First-principles data

compound & symmetry & method & remark & result & experiment \\
\hline
RbSnS3 & P-1 & r²SCAN+rVV10 shifted to the HSE06 gap & - & n_∞ 2.23; high-frequency dielectric constant 4.99; real part of the complex refractive index at 589 nm 2.37; long-wavelength birefringence 0.293; birefringence Δn at 589 nm 0.386; direct absorption onset at α = 1 μm⁻¹ 2.77 eV & - \\
Ti3RuS6 & R-3 & HSE06 & - & computed electronic band gap 0.00 eV & - \\
CaF2 & P-62m & r2SCAN & - & first-order pressure coefficient of the electronic gap 31.9 meV/GPa; computed derivative of the band gap with respect to ln V -3.13 eV; computed a_V (lowest direct gap) -2.90 eV; B 98.1 GPa & CaF2 (Fm-3m): bulk modulus 82 GPa \\
Am(CN2)Cl & P2_1/m & r2SCAN & - & hole effective mass at 2° from the a axis 1.0 m_0; effective hole mass parallel to b 2.5 m_0; effective mass of holes at 2° to the ab-plane normal 29 m_0 & - \\
ScZrPdCu & F-43m & r2SCAN & - & electron occupation of the 3d subshell per scandium atom 1.8; centre of gravity of the occupied Sc 3d states with respect to the Fermi energy -2.29 eV; electron occupation of the 4d subshell per zirconium atom 3.2; centre of gravity of the occupied Zr 4d states with respect to the Fermi energy -2.26 eV; electron occupation of the 4d subshell per palladium atom 9.2; centre of gravity of the occupied Pd 4d states with respect to the Fermi energy -3.94 eV & - \\
ordered Mg0.5Hg0.5 & Pm-3m & r2SCAN & - & Im ε_inter at ħω = 3 eV 8.1; Im ε_inter at ħω = 5 eV 1.6 & - \\
SrPtAuAl2 & P4/nmm & r2SCAN & - & D(E_F) 0.51 per eV per atom & - \\
Ba2Ga6O11 & Pnnm & r²SCAN + spin-orbit coupling & - & hole-band spin splitting 0.00 meV; linear spin-splitting coefficient for holes 0.00 eV Å; CB spin splitting 0.00 meV; spin-splitting strength α in the conduction band 0.00 eV Å & - \\
Nb2Mo3 & P4/mmm & r2SCAN & - & Nb 4d partial density of states at the Fermi level per eV per Nb atom 0.40; Mo 4d partial density of states at the Fermi level per eV per Mo atom 0.52 & - \\
ErHBr2 & R3m & r²SCAN+rVV10 & - & m_h* (ab plane) 1.6 m_0; hole effective mass along the c axis 0.85 m_0 & - \\
Fr2AuAs & Cmcm & r²SCAN+rVV10 shifted to the HSE06 gap & - & computed onset–gap separation (E_onset − E_gap) 0.29 eV; direct absorption onset at α = 10 μm⁻¹ 1.89 eV; absorption coefficient at 589 nm from direct transitions 13 per μm; ideal solar cell efficiency η (thickness L = 0.5 μm, direct absorption) 26.3 % & - \\
Tl3ErBi2S6 & C2/m & r²SCAN+rVV10 & 4f levels left out & energy above the convex hull 0.0 meV/atom; density 7.33 g/cm^3; DFT+SOC formation energy -0.836 eV per atom & - \\